Calculated properties

CuPt-ordered InGaAs2, +1.5% [0001] uniaxial strain by PBE0 → calculated smallest direct gap 1.009 eV; vs experimental value: unstrained Ga0.5In0.5As (alloy, F-43m): band gap = 0.75 eV
InGa3N4 in P3m1, -0.8% uniaxial strain along [0001] by DFT-PBE → mean electron effective mass 0.10 m_e
monoclinic GaAlO3 in C2/m, biaxially strained by -2% in the (001) plane by DFT-PBEsol → hole mass (harmonic mean over directions) 2.801 m_e, energy relative to the unstrained cell 9.500 meV/atom, mean in-plane stress, positive in tension -7.205 GPa
Na9Ga4 in Cmcm, biaxially strained by -1.5% in the (001) plane by DFT (r2SCAN) → lattice constant a 5.260 Å, lattice constant b 9.115 Å, lattice constant c 27.30 Å, density 2.465 g/cm³, mean distance to the nearest neighbour 2.892 Å, shortest distance from Ga to its first shell of neighbours 2.394 Å
Pd2Zn in Cmcm, 8 GPa by DFT-PBE → density of states within about 0.2 eV of the Fermi level 0.404 states/eV per atom
PtNiGeSi in P21/m, +3% [010] uniaxial strain by DFT (r2SCAN) → density of states within about 0.2 eV of the Fermi level 0.356 states/eV per atom, energy relative to the unstrained cell 4.736 meV/atom, uniaxial stress, positive in tension 3.617 GPa
Pb2HfZrO6 in P4mm, +1% biaxial strain in the (100) plane by DFT-PBEsol → volume 14.5 Å³/atom
ReTe2 in P-3m1 by rev-vdW-DF2 → net magnetic moment 0.34 μB/atom
Al2SbAs in P-4m2 by DFT-PBE → mean electron effective mass 0.11 m_e
Y4AsO4Cl in P2/m by PBE0@PBE → calculated smallest direct gap 2.698 eV
HfTiN2 in P-6m2, +2% uniaxial strain along [1-100] by CHGNet 0.3.0 (machine-learned potential) → energy relative to the unstrained cell 2.112 meV/atom, uniaxial stress, positive in tension 3.413 GPa
BaSrGe2O6 in P4/mmm by DFT-PBE → volume 12.0 Å³/atom
Ga2AlP3 in I-4m2 by DFT (LDA) → bulk modulus 90 GPa
MgCdO2 in P4/nmm by rev-vdW-DF2 → bulk modulus 141 GPa
IrCo2 in P-3m1, 10 GPa by DFT-PBEsol (remark: not the ground state) → volume 11.5 Å³/atom
SnGeSTe in R3m, -3.6% biaxial strain in the (0001) plane, other dimensions held by DFT-PBEsol (remark: doubtful) → energy relative to the unstrained cell 27.88 meV/atom
W2Mo2S7Te in P3m1 by PET-OMAD-S+D3(BJ) (machine-learned potential) → formation energy -0.93 eV/atom
WMoTe4, 2D slab, under an in-plane biaxial strain of +1.2% by HSE06@PBE → ionization energy 4.94 eV
double perovskite Cs2NaLaCl6 by DFT-PBE → volume 34.7 Å³/atom
Pb2TiHfO6 in Amm2, 1.5 GPa by DFT-PBEsol → hole mass (harmonic mean over directions) 0.523 m_e
Al2BN3, 2D slab, under an in-plane biaxial strain of +2% by DFT-PBE → ionization energy 5.33 eV
Ga2TeSe, 2D slab by DFT-PBEsol → mean in-plane Young's modulus of the sheet 63.32 N/m
Mg2CeLa in Fm-3m, biaxially strained by -1% in the (001) plane by DFT-PBEsol → density 4.804 g/cm³, mean distance to the nearest neighbour 3.326 Å, shortest distance from Mg to its first shell of neighbours 3.326 Å, longest distance from Mg to its first shell of neighbours 3.326 Å, strain normal to the (001) plane 1.349 %
ZrV2H4 in I41/a by MS2 (remark: doubtful: it includes the strain energy of another functional's geometry) → formation energy -0.39 eV/atom